Computed values

Formula	System	Method	Remark	out-of-plane electric field in the film (negative when opposite to the polarization) [MV/cm]
shorted capacitor of polar (Pca21) Hf0.5Zr0.5O2 (001) on Ti-ended TiN(111) and under Ta(110)	8 cation planes thick, ordered alloy, rock-salt TiN and bcc Ta strained to fit the film, abrupt single-domain model, polarization counted from cubic fluorite, polarized toward the top interface	LDA on r2SCAN+rVV10 geometries	not checked against measurements	3.6
tetragonal (P4mm) PbZr0.5Ti0.5O3(001) sandwiched between short-circuited Al(001) electrodes	16 cation planes thick, ending in (Zr,Ti)O2 below and PbO above, ordered alloy, fcc Al strained to fit the film, abrupt single-domain model, polarized away from the top interface	LDA on r2SCAN+rVV10 geometries	not checked against measurements	-1.7
orthorhombic (Pca2_1) ZrO2(111) ferroelectric capacitor with Ru(0001) electrodes at zero bias	6 cation planes thick, hcp Ru strained to fit the film, abrupt single-domain model, polarization counted from cubic fluorite, with 1 O removed for each outermost cation at its top interface, polarized away from the top interface	PBEsol on r2SCAN+rVV10 geometries	not checked against measurements	2.3
a shorted capacitor of tetragonal (P4mm) BaTiO3 (001) between Pt(001) electrodes	17 cation planes thick, ending in BaO, fcc Pt strained to fit the film, abrupt single-domain model, with Pb in place of all the outermost cations at its top interface, polarized away from the top interface	r2SCAN+rVV10	not checked against measurements	1.0
polar o-phase (Pca21) Hf0.5Zr0.5O2 (001) layer between two grounded Si-terminated CoSi2 (001) contacts	8 cation planes thick, ordered alloy, fluorite-type CoSi2 strained to fit the film, abrupt single-domain model, polarization counted from cubic fluorite, with 1/2 F added for each outermost cation at its top interface, polarized toward the top interface	TASK on r2SCAN+rVV10 geometries	not checked against measurements; the electrode is strained by up to 5.1%	0.0
tetragonal (P4mm) KNbO3(001) sandwiched between short-circuited Ag(001) electrodes	17 cation planes thick, ending in NbO2, fcc Ag strained to fit the film, started as one domain, polarity named as it started	RPBE on r2SCAN+rVV10 geometries	not checked against measurements; the film split into two opposed domains, so its polarization and field are only means; sensitive to the k-mesh; carriers spilled into the film in r2SCAN+rVV10, so barriers and fields reflect a pinned band edge, not the interface; rough, as the potential in the film isn't linear	0.1
a shorted capacitor of tetragonal (P4mm) PbZr0.5Ti0.5O3 (001) between TiN(001) electrodes	16 cation planes thick, ending in (Zr,Ti)O2 below and PbO above, ordered alloy, rock-salt TiN strained to fit the film, abrupt single-domain model, polarized toward the top interface	RPBE on r2SCAN+rVV10 geometries	not checked against measurements; the electrode is strained by up to 5.5%; sensitive to spin; a band edge may be pinned at the Fermi level	-0.1
a shorted capacitor of polar (Pca21) Hf0.5Zr0.5O2 (111) between Rh(111) electrodes	6 cation planes thick, ordered alloy, fcc Rh strained to fit the film, abrupt single-domain model, polarization counted from cubic fluorite, with 1/2 O removed and 1/2 N added for each outermost cation at its top interface, polarized toward the top interface	TASK on r2SCAN+rVV10 geometries	not checked against measurements	-2.1